Calculated properties

| Crystal | System | Theory | Remark | Energy of the reaction-path starting point relative to the neutral dangling bond and HCl at infinite separation [eV] | E$_{FS}$ − E(DB⁰) − E(HCl, gas) [eV] | Energy of the separated products relative to the separated reactants [eV] |
|---|---|---|---|---|---|---|
| Si DB with three O nearest neighbours near the Si(001)/SiO$_2$ interface (model #2) | 2.6 Å into the amorphous SiO2 from interface 1, total charge 0, reaction: among the atoms of Si• + HCl, a step that breaks H-Cl and Si-H and forms Si-H and Si-Cl | r2SCAN+rVV10 | one path at one site in one model; not checked against measurements | -0.83 | -0.35 | -0.22 |